First-principles data

We ran r2SCAN+rVV10 on the (0001) facet of hafnium oxide (HfO2) in P63/mmc and found that its specific surface energy is 0.2 J m-2.
We ran r2SCAN+rVV10 on the (112) facet of InBiSrBaSeS4 in Cmc21 and found that its specific surface energy is 0.7 J m-2.
When the (21-34) facet of Ti-W-Ru compound Ti7WRu6 in R-3 is calculated with r2SCAN, the specific surface energy is 3.0 J m-2.
We ran r2SCAN on the (10-12) surface of PtMo2N3 in P-6m2 and found that its specific surface energy is 2.5 J m-2.
When the (201) facet of In2CuPt2Zr3Sb in Cm is calculated with r2SCAN (remark: may be polar), the specific surface energy is 1.6 J m-2.
We ran r2SCAN on the (112) facet of strontium copper silicide (SrCu9Si4) in I4/mcm and found that its specific surface energy is 1.5 J m-2.
When the (100) facet of scandium titanium cobalt silicide (ScTiCo2Si2) in P21/m is calculated with r2SCAN, the specific surface energy is 1.8 J m-2.
When the (011) surface of CsWS3 in Immm is calculated with r2SCAN+rVV10, the specific surface energy is 0.2 J m-2.